hybrid DFT (HSE06) gives ordered AgSi0.5Sn0.5 (space group P4/mmm) (remark: doubtful: it includes the strain energy of another functional's geometry) a ΔEf of 0.3 eV/atom.
RPA@r²SCAN predicts that NbPt2 (space group I4/mmm) has a ΔEf of -0.7 eV/atom.
hybrid DFT (HSE06) gives Al3Co2Rh (space group P4/mmm) a ΔEf of -0.8 eV/atom.
GAM predicts that AgPd5Te (space group P4/mmm) has a ΔEf of -0.2 eV/atom.
DFT (r2SCAN) gives MoSi2Zr3 (space group Cmmm) a ΔEf of -0.5 eV/atom.
MACE-MPA-0 (machine-learned potential) predicts that NbZn6Sn (space group P4/mmm) has a ΔEf of 0.0 eV/atom.
vdW-DF-cx gives Au2LaP2Sr (space group P-3m1) a ΔEf of -1.0 eV/atom.
DFT-PBEsol gives AgPtY2 (space group P4/mmm) a ΔEf of -0.8 eV/atom.
DFT (LDA) gives GeSi2Ta2V (space group Cmmm) (remark: doubtful: it includes the strain energy of another functional's geometry) a ΔEf of -0.2 eV/atom.
MS-B86bl predicts that Co7Ga (space group Fm-3m) (remark: doubtful: it includes the strain energy of another functional's geometry) has a ΔEf of -0.1 eV/atom.
DFT-PBEsol predicts that gamma-CdH2O2 has a ΔEf of -1.1 eV/atom. Experimentally, CdH2O2 (P-3m1) has a formation enthalpy of -560.7 kJ/mol (298.15 K, precipitated).
r²SCAN+rVV10 predicts that NbTe2 (space group P63/mmc) (remark: doubtful: it includes the strain energy of another functional's geometry) has a ΔEf of -0.5 eV/atom.
DFT (r2SCAN) gives Hg5S2Se2Te (space group R3m) a ΔEf of -0.2 eV/atom.
DFT-PBEsol predicts that AgAl2Au2Mg (space group P-3m1) has a ΔEf of -0.4 eV/atom.
rev-vdW-DF2 gives In3GaP2Sb2 (space group Cm) (remark: doubtful: it includes the strain energy of another functional's geometry) a ΔEf of -0.1 eV/atom.
DFT-PBEsol gives GePPd2Sr (space group I4mm) a ΔEf of -0.8 eV/atom.
DFT (LDA) predicts that Mg2PtPd (space group P4/mmm) has a ΔEf of -0.8 eV/atom.
BEEF-vdW gives Ag3InGa2Te6 (space group C2) a ΔEf of -0.3 eV/atom.
DFT-PBEsol gives Mg4PbSiO8 (space group P3m1) a ΔEf of -2.3 eV/atom.
SevenNet-l3i5 (machine-learned potential) gives CoMoNb2 (space group P4/mmm) a ΔEf of -0.1 eV/atom.
DFT (r2SCAN) predicts that As2CaMg4P2Sr (space group Cm) has a ΔEf of -1.1 eV/atom.
optB88-vdW gives ClHNa2O (space group P4mm) a ΔEf of -1.8 eV/atom.
DFT (r2SCAN) predicts that Al2CS (space group I-42d) has a ΔEf of -0.8 eV/atom.
DFT (LDA) predicts that AgAl2CuSe2Te2 (space group P1) has a ΔEf of -0.4 eV/atom.